{"compound": "polar orthorhombic (Pca21) Hf0.5Zr0.5O2 with Sb on 12.5% of the cation sites and compensating vacancies on 3.12% of the O sites", "system": "stress-free, one quasi-random Hf14Zr14Sb4O62 cell, single domain, axis 1 the long one and 3 along the polarization as counted from fluorite", "method": "DFT (r2SCAN)", "remark": "not checked against measurements; uncertain, as one strain is very soft", "piezoelectric constant d31 [pm/V]": -7.4, "piezoelectric constant d32 [pm/V]": -7.0, "piezoelectric constant d15 [pm/V]": -39.1, "piezoelectric constant d24 [pm/V]": 11.1}
{"compound": "aqueous cleavage of the Si-H bond of Si(SiH3)(CH3)(OH)-H (a cluster model of silicon with carbon) by OH⁻", "system": "3 further explicit waters, etchant at 1 mol/L, associative path", "method": "PBE0-D3(BJ)/SMD//B3LYP-D4", "remark": "this method missed its lab check", "Gibbs energy barrier at 25 °C (largest rise from the reactants or any minimum reached first) [kJ/mol]": 58.5, "log10 of the Eyring rate per bond in s⁻¹ (25 °C, 1 mol/L of etchant)": 2.6}